DFT results

romarchite (tin monoxide), complex of a fluorine-on-oxygen substitution and an oxygen-site vacancy, charge +1, atom: F with 4 Sn at 2.30 to 2.44 Å and 3 O at 2.57 to 2.62 Å, part of the defect by r2SCAN ΔSCF (remark: such values missed their lab check, which had only other elements) -> core-level F 1s binding-energy shift (relative to F on O's site at charge +1) -0.14 eV, initial-state part of the F 1s shift (relative to F on O's site at charge +1) -0.01 eV, final-state (screening) part of the F 1s shift (relative to F on O's site at charge +1) -0.13 eV
4H-silicon carbide, complex of a boron-on-silicon substitution and a scandium-on-silicon substitution, in its lowest form at each charge by DD-r2SCAN (remark: the pair may not be bound; not checked against measurements) -> lowest principal value of the elastic dipole (positive if it expands the crystal) (charge -2, Fermi level at the valence band top) 5.2 eV, middle principal value of the elastic dipole (positive if it expands the crystal) (charge -2, Fermi level at the valence band top) 5.3 eV, highest principal value of the elastic dipole (positive if it expands the crystal) (charge -2, Fermi level at the valence band top) 7.2 eV
Si(100)-(2×1) surface made up of H–Si–Si–OH dimers with all OH groups on one side of the row, band of the Si-H stretch of SiH bonded to three Si (one mode per cell) at the reacting site before the step O-H* + O-HfCl3* → (O)2HfCl2* + HCl (earlier: HfCl4 binds at O-H and loses Cl as HCl), 1.2 nm² cell by PBEsol -> mean length of the stretching bonds 1.502 Å
Re adatom on Mo(110) by r2SCAN+rVV10 (remark: this method missed its lab check on barriers) -> hopping diffusion barrier in the easiest direction 0.786 eV